When CaCd2Sb2 (P-3m1, #164) is calculated with r2SCAN+rVV10, the bulk modulus B_0 is 47 GPa.

When CaNiF5 (C2/c, #15) is calculated with r2SCAN+U, the largest atom-resolved magnetic moment is 0.90 μ_B, the saturation magnetisation μ_0M_s is 0.00 T and the energy advantage of parallel spin alignment over the best alternative arrangement is -37 meV per magnetic atom.

We ran DFT (PBEsol) on Fe2CoCuBe4 (P4/mmm) and found that its electron-phonon resistivity at 300 K along the direction of highest conductivity is 15.67 micro-ohm cm, its magnitude of the average transport spin polarization (electron–phonon scattering only) is 0.00 % and its largest phonon-limited transport spin polarisation along any direction is 0.00 %.

When LaThSc2Bi2Sb2 (R-3m) (spin-orbit: if heavy) is calculated with Eliashberg theory (on r2SCAN's linear response, with PBEsol's spin-orbit correction), the r2SCAN superconducting transition temperature from isotropic Eliashberg theory including any spin-orbit correction is 0.0 K, the anisotropic Eliashberg Tc with the r2SCAN functional (incl. SOC correction, if any) is 0.0 K, the electron-phonon mass enhancement parameter λ at the r2SCAN level, after any spin-orbit coupling correction is 0.21, the logarithmic moment ω_log of the Eliashberg spectral function at the r2SCAN level, after any spin-orbit correction is 11.6 meV, the γ (r2SCAN, with SOC correction if any) is 7.97 mJ/(mol K²) and the product λ⟨ω²⟩ of EPC constant and mean square phonon frequency is 45 meV².

When LiMgGa (P4/nmm, #129) is calculated with DFT (r2SCAN), the magnetization M is 0.00 μB/atom.

We ran r2SCAN+rVV10 on CdZnSn2As4(116) (I-4, #82) and found that its surface formation energy is 0.80 J/m2.

When Ta4CN3 (P-3m1, #164) is calculated with DFT (PBEsol), the bulk modulus B_0 is 353 GPa.

When LaTe3 (Cmcm) is calculated with DFT (r2SCAN), the formation energy per atom is -1.24 eV per atom.

We ran DFT (r2SCAN) on Ni2PtSn4 (R-3m, #166) and found that its magnetization M is 0.00 μB/atom.

We ran DFT (r2SCAN) on BaSiAt (I-4, #82) and found that its magnetization M is 0.00 μB/atom.

We ran DFT (r2SCAN) on NaC6 (R3m, #160) and found that its bulk modulus B_0 is 117 GPa.

When InAsS4 (I-4, #82) is calculated with DFT (r2SCAN), the calculated E_g is 2.25 eV.

When AgCu3O2 (R-3m, #166) (temperature: 300) is calculated with Boltzmann equation in r2SCAN+U, the r2SCAN+U BTE lattice thermal conductivity κ_lat at 300 K, averaged over x, y and z is 2.47 W/(m·K), the lowest directional κ_L at 300 K (r2SCAN+U, phonon BTE) is 2.10 W/(m·K), the ratio of maximum to minimum directional lattice thermal conductivity at 300 K from the Boltzmann transport equation with r2SCAN+U is 1.53, the r2SCAN+U BTE mode-averaged phonon linewidth normalized by frequency at 300 K is 3.40 % and the κ_C/(κ_P + κ_C) at T = 300 K (r2SCAN+U phonon BTE) is 6.97 %.

We ran hybrid DFT (HSE06) on Ta2O5 (C2/c) and found that its magnetization M is 0.00 μB/atom.

We ran DFT (r2SCAN) on BaSnGeSbAs (Pm, #6) and found that its phonon mean free path at 50% cumulative lattice thermal conductivity at 300 K (BTE, r2SCAN) is 31.1 nm and its τ_4ph⁻¹/τ_tot⁻¹ for heat-carrying modes (r2SCAN-BTE, T = 300 K) is 11.2 %.

We ran hybrid DFT (HSE06) on Be5NiTe6 (P4_2/mmc, #131) and found that its calculated E_g is 1.38 eV.

We ran derived from AMSET without the carriers' screening of phonons (r2SCAN's bands fitted to HSE06's, with spin-orbit coupling), and from the phonons' Boltzmann equation (r2SCAN+rVV10) on Ag3TaTe4 (P-43m, #215) (temperature: 300) and found that its p-type zT_max at 600 K with κ_lat extrapolated from 300 K is 0.87.

When W2Si3As3SeS3 (P-6, #174) (temperature: 300) is calculated with HSE06+D3, the lattice thermal conductivity along the c axis at 300 K (BTE, HSE06) is 2.91 W/(m·K).

We ran Boltzmann equation in r2SCAN+U on Cu3Ta7O19 (P2_1/m, #11) (temperature: 300) and found that its mode-averaged phonon linewidth normalized by frequency at 300 K in r2SCAN with a Hubbard U correction is 5.8 % and its κ_C/(κ_P + κ_C) at T = 300 K (r2SCAN+U phonon BTE) is 43.10 %.

We ran DFT (r2SCAN) on LiTi2Ru (Fm-3m, #225) and found that its formation energy per atom is -0.28 eV per atom.

When La2NiHfO6 (P2_1/c, #14) is calculated with r2SCAN+U, the magnetization M is 0.00 μB/atom.

When In2Ti9N8 (P-3m1, #164) is calculated with DFT (r2SCAN), the bulk modulus B_0 is 213 GPa.

When Cs28HgZn7P14 (R3, #146) is calculated with hybrid DFT (HSE06), the formation energy per atom is -0.39 eV per atom.

We ran DD-RSH-CAM with spin-orbit coupling on perovskite mercury titanate (R-3c, #167) and found that its offset of the lowest direct gap above the band gap calculated with DD-RSH-CAM is 0.00 eV.

When Bi2Se2S (R-3m, #166) is calculated with DFT (r2SCAN), the calculated density is 6.91 g/cm^3, the energy relative to competing phases is -3 meV atom⁻¹ and the cohesive energy is 2.95 eV per atom.

When Cu2CdSiSe4 (Pmn2_1, #31) is calculated with DFT (r2SCAN), the bulk modulus B_0 is 66 GPa.

We ran r2SCAN+rVV10 on BaBi2O6 (P-31m, #162) and found that its formation energy per atom is -1.54 eV per atom.

We ran r2SCAN, from the Fermi surface on Ti7Pd9Sb9 (P-4n2) and found that its average Drude plasma frequency is 0.94 eV.

We ran HSE06 with spin-orbit coupling on CaHgSi (F-43m, #216) and found that its E_g (HSE06+SOC) is 0.35 eV and its signed inversion gap at the HSE06 level (positive if normal, negative if inverted) is 0.35 eV.

When the (110) face of AlSbO4 (aluminum antimonate) (I4_1md, #109) is calculated with DFT (r2SCAN), the surface formation energy is 1.49 J/m2.

We ran hybrid DFT (HSE06) on GaAsO4 (gallium arsenate) (I4_1md, #109) and found that its calculated E_g (direct) is 2.39 eV.

We ran r2SCAN+rVV10 on TlNdSe2(0001) (R-3m, #166) (remark: 4f levels left out) and found that its IP is 4.35 eV.